DFT results

PBEsol run on hexagonal MgRh2 (space group P63/mmc), (10-10) facet, 4.4 Å thick film finished: surface energy = 1.9 J m-2
r2SCAN run on Y3AlN (space group Pm-3m), Sn substituting for Al, 1 in 8 finished: DOS near EF (about ±0.4 eV) = 0.412 states/eV per atom